Calculated properties

Crystal	Case	Functional	Remark	Result
CHCCH(O)CHCCH/Rh(100) adsorption system	-	RPBE//rev-vdW-DF2	the same calculation in rev-vdW-DF2 missed its lab check	formation energy w.r.t. CH₄(g) + H₂O(g) + H₂(g) 8.45 eV
atomic C on acac-precovered Mo(110) (2.3 acac/nm²)	1.75 nm² cell, acac: acetylacetonate	RPBE//rev-vdW-DF2	the same calculation in rev-vdW-DF2 missed its lab check on clean surfaces; the layer has a lower arrangement that the search missed; the clean surface's cell may differ in width	change in adsorption energy relative to the clean surface (positive = weaker binding) -0.10 eV
a-SiO₂ (4.1 F/nm²)	Hf atom (bonded to 4 O, and to O of the surface) of intact adsorbed Hf(OMe)4, surface coverage 0.69 nm⁻²	r2SCAN+rVV10	one small patch, and a learned potential made the glass; the surface is metastable, as it has a lower form; at best metastable, as a reacted form is lower	shortest Hf-O bond distance 1.89 Å; maximum Hf–O bond length 2.21 Å; d(Hf–O_surf) 2.17 Å; height above the topmost non-hydrogen atom of the adsorbate-free surface 1.5 Å
intermediate in the aqueous cleavage of the Si-O bond of SiH2(SiH3)-OH (a cluster model of silicon) by water	3 further explicit waters, in pure water, associative path; at this point: adduct	ωB97M-V/SMD//B3LYP-D4	-	Si-O Wiberg bond order (bond to the leaving group) 0.47; charge of the central Si in Knizia's intrinsic atomic orbital scheme 0.89 e; IAO charge on the leaving O -0.91 e
Si-O hydrolysis step in acidic wet etching of low-k OSG (modeled by the Si(CH₃)F₂-OSiH₃ cluster) with aqueous H₃O⁺	1 M etchant, 3 more waters treated explicitly, associative channel	PBE0-D3(BJ)/SMD//B3LYP-D4	this method missed its lab check; in ωB97M-V/SMD it lies below a neighboring minimum, so is no barrier from that side; probably too high, as the hydronium must stay beside the bond	ΔG‡(TS1) vs. separated reactants (Si–O formation, 25 °C) 87.1 kJ/mol; relative Gibbs energy of TS3 (Si-O scission and H transfer, 25 °C, separated reactants = 0) 85.1 kJ/mol
gallium arsenide	complex formed by a Ga-on-As antisite defect and a S atom occupying an As lattice site, charge -1, atom: Ga with 4 Ga at 2.35 to 2.37 Å, part of the defect	r²SCAN	-	ground-state q_Bader(Ga) -0.04 e; Ga Bader charge variation ΔQ with respect to the perfect lattice -0.71 e
non-crystalline In-Zn oxide of metal composition In:Zn = 1:5	Zn atom (bonded to 4 O; 3.58 Å from the defect) at an O vacancy holding one H (charge +1; as H on metal; the missing O was bonded to 2 In and 2 Zn; nearest metals Zn at 1.9 Å, In at 2.2 Å, In at 2.4 Å, Zn at 2.7 Å and Zn at 3.6 Å)	LAK on r2SCAN geometries	such values missed their lab check; a learned potential made the glass	C_Q(⁶⁷Zn) 15.9 MHz
hydroxylated wurtzite ZnO(0001) (5.6 bridging OH/nm²)	surface O atom (bonded to H and Zn, and to Ga of the adsorbate; donating an H bond to O; 0.6 Å above the adsorbate-free surface's top heavy atom; one of 2 alike) beside reacted GaEt3 (split into C4H10Ga (on O) and C2H5 (on Zn)), surface coverage 0.92 nm⁻²	r2SCAN ΔSCF on r2SCAN+rVV10 geometries	its lab check passed, but had no case like this; the slab has an unscreened polarization field; the slab's own field lowers the top's lines by roughly 0.2 eV against the substrate's; other products may be lower	BE(O 1s) relative to E_vac of the surface prior to adsorption (single-line experimental calibration) 534.52 eV; binding energy offset of the oxygen 1s photoemission peak from the substrate's own peak 1.25 eV; initial-state O 1s chemical shift referenced to the substrate signal 0.10 eV
aqueous equilibrium [Ga(C6H4O2)2(H2O)]⁻ + C6H4O2²⁻ ⇌ [Ga(C6H4O2)3]³⁻ + H2O	ligand, in any protonation state: catecholate	PBE0-D3(BJ)/SMD//B3LYP-D4 with no outer waters	the same calculation in ωB97M-V/SMD missed its lab check; the method's mean absolute error on like measurements is 10.0 log units	common logarithm of the equilibrium binding constant at 25 °C 19.0
unmodified silver (111)	ordered monolayer of the phosphonic acid C12H11O3P (R-PO(OH)2 → RPO3H* + ½ H2, R = biphenyl-4-yl), 3.47 molecules/nm², 1 per cell	rev-vdW-DF2	this kind of calculation missed its lab check	SAM thickness (uncoated surface's top atom to molecules' top atom, H atoms excluded) 10.3 Å
gas-phase proton-transfer reaction RhF₆ + PH₃ → Rh(PH₂)F₅ + HF	-	ωB97X-D3(BJ)	a species has a lower, rearranged form; a species is a high-lying quartet, not what would really form	ΔSr(T = 298 K, P = 1 bar) 29.0 J/(mol K); ΔZPVE from reactants to products -0.7 kJ/mol
m-zirconia	complex formed by a La atom occupying a Zr lattice site and an Y atom occupying a Zr lattice site, charge -1, spin 1/2, about C1 symmetry, nucleus: Zr with 7 O at 2.02 to 2.37 Å, 2.08 Å from the atom with the most spin	HSE	this charge is never the stable one; the isotropic part lacks core polarization	⁹¹Zr dipolar hyperfine term T (A∥ = a_iso + 2T) -1.02 MHz